Computed values

hexagonal HfPd2Zn in P63/mmc, no. 194 | r2SCAN meta-GGA | density: 11.35 g/cm³ | mean distance to the nearest neighbour: 2.633 Å | lattice constant a: 4.259 Å | lattice constant c: 8.509 Å | mean distance from the Zn site to its 6 nearest neighbours: 2.571 Å
rhombohedral AlGeTe2 in R-3m, no. 166 | r2SCAN meta-GGA | density: 5.762 g/cm³ | mean distance to the nearest neighbour: 2.923 Å | lattice constant a: 4.148 Å | lattice constant c: 20.58 Å | mean distance from the Al site to its 6 nearest neighbours: 2.899 Å
orthorhombic C2Ge5Pb in Pmm2, no. 25 | r2SCAN meta-GGA | density: 6.589 g/cm³ | mean distance to the nearest neighbour: 2.050 Å | lattice constant a: 3.747 Å | lattice constant b: 7.474 Å | lattice constant c: 5.349 Å | mean distance from C to its 4 nearest neighbours: 2.118 Å
Pt3Al in Pm-3m, -3.6% biaxial strain in the (001) plane | r2SCAN meta-GGA | density: 17.90 g/cm³ | mean distance to the nearest neighbour: 2.651 Å | shortest distance from Pt to its first shell of neighbours: 2.651 Å | longest distance from Pt to its first shell of neighbours: 2.756 Å | strain normal to the (001) plane: 3.873 % [measured: unstrained Pt3Al (phase not stated): density = 17.453 g/cm³ (X-ray)]
hexagonal Ge2PtRhTi2 in P-6m2, no. 187 | GGA-PBEsol | density: 10.15 g/cm³ | mean distance to the nearest neighbour: 2.549 Å | lattice constant a: 4.325 Å | lattice constant c: 5.444 Å | mean distance from the Ge site to its 11 nearest neighbours: 2.727 Å
monoclinic Co3CsK2Se6 in C2/m, no. 12 | HSE06 hybrid DFT | density: 5.391 g/cm³ | mean distance to the nearest neighbour: 2.638 Å | lattice constant a: 6.384 Å | lattice constant b: 11.06 Å | lattice constant c: 7.816 Å | β of the conventional cell: 105.8 °
Ta3Be2 in P4/mbm | GGA-PBEsol | density: 13.47 g/cm³ | mean distance to the nearest neighbour: 2.358 Å | lattice constant a: 6.459 Å | lattice constant c: 3.315 Å | mean distance from the Be site to its first shell of neighbours: 2.081 Å [measured: density = 13.27 g/cm³ (X-ray density), a = 6.5, c = 3.32 Å (U3Si2 type)]
cubic CuHfMgRu in F-43m, no. 216 | r2SCAN meta-GGA | density: 9.633 g/cm³ | mean distance to the nearest neighbour: 2.740 Å | lattice constant a: 6.327 Å | mean distance from the Cu site to its 8 nearest neighbours: 2.740 Å
triclinic Li2S3SeSnZn in P1, no. 1 | r2SCAN meta-GGA | density: 3.496 g/cm³ | mean distance to the nearest neighbour: 2.386 Å | lattice constant a: 5.677 Å | lattice constant b: 5.735 Å | lattice constant c: 6.753 Å | mean distance from the Li site to its 4 nearest neighbours: 2.466 Å
hexagonal C3Ga5N in P63mc, no. 186 | r2SCAN meta-GGA | density: 6.041 g/cm³ | mean distance to the nearest neighbour: 1.970 Å | lattice constant a: 3.334 Å | lattice constant c: 22.77 Å | mean distance from the Ga site to its first shell of neighbours: 2.009 Å
PbZn4SSe4 in I-4m2 | HSE06 hybrid DFT | density: 5.393 g/cm³ | mean distance to the nearest neighbour: 2.496 Å | lattice constant a: 4.073 Å | lattice constant c: 30.32 Å | mean distance from the Pb site to its 4 nearest neighbours: 2.927 Å
rhombohedral HgSe2Te3Zn4 in R3m, no. 160 | HSE06 hybrid DFT | density: 5.976 g/cm³ | mean distance to the nearest neighbour: 2.566 Å | lattice constant a: 4.290 Å | lattice constant c: 52.45 Å | mean distance from the Hg site to its 4 nearest neighbours: 2.699 Å
monoclinic Al2InN6Y3 in C2/m, no. 12 | r2SCAN meta-GGA | density: 5.716 g/cm³ | mean distance to the nearest neighbour: 2.144 Å | lattice constant a: 10.30 Å | lattice constant b: 4.720 Å | lattice constant c: 6.515 Å | β of the conventional cell: 107.6 °
Zr2Ag3 in P4/nmm | r2SCAN meta-GGA | density: 8.700 g/cm³ | mean distance to the nearest neighbour: 2.897 Å | lattice constant a: 3.515 Å | lattice constant c: 15.64 Å | mean distance from the Ag site to its first shell of neighbours: 3.017 Å
monoclinic HgMgTe2 in C2/m, no. 12 | GGA-PBEsol | density: 6.931 g/cm³ | mean distance to the nearest neighbour: 2.752 Å | lattice constant b: 4.230 Å | β of the conventional cell: 100.5 ° | mean distance from the Te site to its 4 nearest neighbours: 2.901 Å
rhombohedral Cd2Mg3S3Se2 in R3m, no. 160 | HSE06 hybrid DFT | density: 3.642 g/cm³ | mean distance to the nearest neighbour: 2.514 Å | lattice constant a: 4.145 Å | lattice constant c: 50.72 Å | mean distance from the Mg site to its 4 nearest neighbours: 2.506 Å
TaAu5 in P4/mmm | r2SCAN meta-GGA | density: 18.46 g/cm³ | mean distance to the nearest neighbour: 2.876 Å | lattice constant a: 2.947 Å | lattice constant c: 12.08 Å | mean distance from the Au site to its 12 nearest neighbours: 2.920 Å
BaLa2Ni in R3m | r2SCAN meta-GGA | density: 5.118 g/cm³ | mean distance to the nearest neighbour: 3.175 Å | lattice constant a: 4.190 Å | lattice constant c: 30.33 Å | mean distance from the Ni site to its 6 nearest neighbours: 2.839 Å
orthorhombic BaGaPRh2 in Fmm2, no. 42 | r2SCAN meta-GGA | density: 7.108 g/cm³ | mean distance to the nearest neighbour: 2.558 Å | mean distance from P to its 4 nearest neighbours: 2.305 Å
trigonal IrRuSe6Sr in P312, no. 149 | GGA-PBEsol | density: 6.984 g/cm³ | mean distance to the nearest neighbour: 2.536 Å | lattice constant a: 6.858 Å | lattice constant c: 4.989 Å | mean distance from the Se site to its 2 nearest neighbours: 2.488 Å
orthorhombic AuCsPbTe2 in Cmme, no. 67 | HSE06 hybrid DFT | density: 6.251 g/cm³ | mean distance to the nearest neighbour: 2.975 Å | lattice constant a: 7.761 Å | lattice constant b: 16.52 Å | lattice constant c: 6.567 Å | mean distance from the Pb site to its 4 nearest neighbours: 3.188 Å
LiSrBi in P4/nmm | r2SCAN meta-GGA | density: 5.725 g/cm³ | mean distance to the nearest neighbour: 3.101 Å | lattice constant a: 4.834 Å | lattice constant c: 7.536 Å | mean distance from the Bi site to its 4 nearest neighbours: 2.945 Å
rhombohedral Ta2W5 in R-3m, no. 166 | r2SCAN meta-GGA | density: 18.56 g/cm³ | mean distance to the nearest neighbour: 2.754 Å | lattice constant a: 4.515 Å | lattice constant c: 19.48 Å | mean distance from the Ta site to its 14 nearest neighbours: 2.955 Å
orthorhombic Sc2Te4Zr in Cmmm, no. 65 | r2SCAN meta-GGA | density: 5.818 g/cm³ | mean distance to the nearest neighbour: 2.906 Å | lattice constant a: 8.407 Å | lattice constant b: 11.54 Å | lattice constant c: 4.068 Å | mean distance from the Zr site to its 6 nearest neighbours: 2.956 Å